DFT results

Crystal, Case, Method, Remark, Areal density of Hf(film)–Ru(electrode) contacts [per nm²], Shortest Hf(film)–Ru(electrode) distance [angstrom], Interatomic distance averaged over Hf(film)···Ru(electrode) contacts [angstrom], Areal density of Hf(film)–Al(electrode) contacts [per nm²], Shortest Hf(film)–Al(electrode) distance [angstrom], Interatomic distance averaged over Hf(film)···Al(electrode) contacts [angstrom]
shorted capacitor of tetragonal (P42/nmc) HfO2 (100) between RuAl(110) electrodes, "8 cation planes thick, clamped to the polar phase's lattice, pseudocubic indices, fourfold axis in the plane along the polar phase's long axis, CsCl-type RuAl strained to fit the film, abrupt single-domain model, at the wider of its two interfaces", r2SCAN+rVV10, not checked against measurements; the film's middle turned polar; the film reconstructed here, 11.5, 2.66, 2.99, 12.7, 3.01, 3.17